Calculated properties

The (010) facet of orthorhombic Co5CuPt6 (space group Cmmm, #65) (17.1 Å thick film) was studied in r2SCAN, where its work function equals 5.07 eV.
The (010) facet of monoclinic Sb2Sr (space group P2_1/m, #11) (8.7 Å thick film) was studied in PBEsol, where its work function equals 3.36 eV.
Within r2SCAN-L, the (101) surface of MoPt3Cu2 (space group P4/mmm) (10.7 Å film) is found to have a work function of 4.97 eV.
The (110) facet of tetragonal MoRh (space group P4/mmm, #123) (11.5 Å thick film) was studied in MS0, where its work function equals 4.45 eV.
Within MS-PBEl, the (010) facet of monoclinic Au2Sn2Sr (space group P2_1/m, #11) (9.2 Å thick film) is found to have a work function of 3.77 eV.
The (110) facet of cubic IrTi3 (space group Fm-3m, #225) (6.6 Å thick film) was studied in r2SCAN+SOC, where its work function equals 4.25 eV.
The (001) surface of TiV3 (space group Cmcm) (6.3 Å film) was studied in r2SCAN+rVV10, where its work function equals 4.81 eV.
A slab cut parallel to the (100) plane of CoRh2W (approximately 8 Å in thickness, {0001}-oriented in the parent hexagonal frame, molybdenum in place of the outermost cobalt) was studied in GAM (remark: doubtful), where its work function equals 4.98 eV.